Calculated properties

crystal, symmetry, system, method, remark, calculated bandgap energy [eV]
sanguite (KCuCl3), "P21/c, no. 14", "(0 1 0) surface, 13.7 Å film", PBEsol+D3(BJ), not the ground state; doubtful: the gap is so narrow that the bands may be crossed or inverted, 0.1
NbCuAl, I4mm, "(110) surface, 16.2 Å film", hybrid DFT (HSE06), -, 0.0